DFT results

formula, symmetry, system, theory, mean electron mass [electron masses]
scandium gallium antimonide ScGaSb2, No. 156, -, PW91, 0.07
CaZnSeTe, R3m, -, GLLB-SC, 0.15
CdHgZn2S4, P3m1, P3m1 order with 30% unlike pairs, PBE, 0.11
witherite (BaCO3), Pnma, -, LDA, 0.90
ordered Na0.5Li0.5BiO3, No. 146, -, PBEsol, 0.53
PtSn3S5Se3, No. 6, -, optB88-vdW, 0.54
barium lead titanium oxide BaPbTi2O6, No. 38, pressurized to 6 GPa, PBEsol, 0.65
GaAl2AsSb2, P3m1, -, AM05, 0.10